Calculated properties

Task: estimate the HSE result for Mg on Hf's site next to Y on Hf's site in HfZrO4 [Pc] (polar orthorhombic phase, Hf and Zr in alternate (001) planes, charge 0, spin 1/2, about C1 symmetry, nucleus: O with 2 Hf at 2.09 to 2.13 Å, 1 O at 2.17 Å and 1 Zr at 2.21 Å, 2.17 Å from the atom with the most spin) (remark: a lower, rearranged state exists).
Answer: isotropic ¹⁷O hyperfine coupling a -60.9 MHz, axial ¹⁷O hyperfine coupling b (A∥ = a + 2b) -58.8 MHz, quadrupole coupling eQVzz/h of ¹⁷O -5.02 MHz, field-gradient asymmetry η 0.14, net spin on the atom (in its Voronoi cell) 0.357 electrons and net s spin on the atom (in its PAW sphere) 0.010 electrons

Q: What does r²SCAN give for MgZnO2 (Pmc21) with Al on 6.25% of the Zn sites (1.3×10²¹ cm⁻³) (ordered alloy, periodic array of neutral dopants, at the undoped r2SCAN lattice, site symmetry m) (remark: not checked against measurements)?
A: The mean nearest-neighbor distance of Al is 1.793 Å, the shortest nearest-neighbor distance of Al is 1.789 Å, the longest nearest-neighbor distance of Al is 1.797 Å, the displacement of Al from the lattice site is 0.01 Å and the mean nearest-neighbor distance of the replaced atom in the undoped host is 1.982 Å.